First-principles data

crystal & symmetry & system & functional & remark & result \\
\hline
Si2CGe & Cm & +3% uniaxial strain along [100] & PBE & - & DOS within ~0.4 eV of E_F 0.199 states/eV per atom; energy relative to the unstrained structure 7.151 meV atom⁻¹; σ (uniaxial, tension positive) 5.161 GPa \\
NbW3S8 & P-6m2 & +2% uniaxial strain along [0001], other dimensions held & r2SCAN & - & DOS within ~0.4 eV of E_F 0.183 states/eV per atom \\
Sn4S3Se2Te3 & Pm & -1.2% uniaxial strain along [010] & PBE+D3(BJ) & - & DOS within ~0.4 eV of E_F 0.295 states/eV per atom; energy relative to the unstrained structure 0.994 meV atom⁻¹; σ (uniaxial, tension positive) -0.775 GPa \\
Ti2Ni2GeSi & P21/m & +0.5% biaxial strain in the (010) plane & WC & doubtful: the average over energy may be far from the value at the Fermi level itself, and can even change the other way & DOS within ~0.4 eV of E_F 0.553 states/eV per atom \\
W3ReS2Se6 & Pm & +1.5% biaxial strain in the (001) plane & PBE+D3(BJ) & - & DOS within ~0.4 eV of E_F 0.220 states/eV per atom; energy relative to the unstrained structure 5.163 meV atom⁻¹; average of the two in-plane principal stresses (tension taken as positive) 3.041 GPa \\
NbRu4MoC6 & P-6m2 & ε_[0001] = +1.5%, uniaxial & revTPSS & - & DOS within ~0.4 eV of E_F 0.522 states/eV per atom \\
PbPt3S4Se4 & P2/m & - & PBEsol & - & DOS within ~0.4 eV of E_F 0.259 states/eV per atom \\
pyrite iridium ditelluride & - & - & r2SCAN & - & DOS within ~0.4 eV of E_F 0.654 states/eV per atom \\
MnNiP & Pnma & - & LDA & - & DOS within ~0.4 eV of E_F 0.681 states/eV per atom; spin polarisation of the electronic states near the Fermi level -44.35 %; maximum local spin moment 1.907 μ_B \\
NbW3S7Se & P3m1 & ε_[1-100] = +2%, uniaxial & GFN1-xTB (tight binding) & - & DOS within ~0.4 eV of E_F 0.264 states/eV per atom; energy relative to the unstrained structure 3.455 meV atom⁻¹; σ (uniaxial, tension positive) 3.141 GPa \\
Pb2RuNbO6 & P4/mbm & - & PBE & - & DOS within ~0.4 eV of E_F 0.315 states/eV per atom; spin polarisation of the electronic states near the Fermi level -45.94 %; maximum local spin moment 0.757 μ_B; ΔE relative to the I4/m configuration 7.434 meV atom⁻¹ \\
Ga4B2N3P3 & P3m1 & - & rev-vdW-DF2 & - & DOS within ~0.4 eV of E_F 0.153 states/eV per atom \\